Computed values

When In4PAsSb2 [Cm, no. 8] (under biaxial strain of +3% in the (001) plane, other dimensions fixed) is calculated with GGA-PBEsol (remark: doubtful), the density of states within about 0.2 eV of the Fermi level is 0.048 states/eV per atom.

We ran GGA-PBEsol on Ti2Ta2Ru5Ni [P4mm, no. 99] (uniaxial [100] strain of -3.6%) and found that its volume is 14.1 Å³ per atom.